Computed values

HSE06 run on rocksaline MgMoN2, +1% uniaxial strain parallel to [0001] finished: calculated smallest direct gap = 2.484 eV, energy relative to the unstrained cell = 1.603 meV/atom, uniaxial stress, positive in tension = 5.412 GPa
HSE06 run on In2Ga2PSb3 [Cm], at a pressure of 4.5 GPa finished: calculated smallest direct gap = 1.085 eV
DD-r2SCANH run on MgIn2GeN4 [I-4], in the unit cell of MgGa2GeN4 finished: calculated smallest direct gap = 3.237 eV
DD-r2SCANH run on Cs3Au2I [Immm], in the unit cell of Cs3Au2Br finished: calculated smallest direct gap = 4.324 eV
r2SCAN run on KRhO2 [R3m] finished: calculated smallest direct gap = 2.043 eV
LDA run on MgIn2TiO6 [R3] finished: calculated smallest direct gap = 2.822 eV
DD-RSH-CAM run on Cs2Ac2SeS3 [Pm], +1.6% uniaxial strain parallel to [100] finished: calculated smallest direct gap = 4.267 eV
LDA run on ilmenite CdSnO3 [R-3] finished: calculated smallest direct gap = 1.135 eV; vs measured: band gap = 3.07 eV (ilmenite)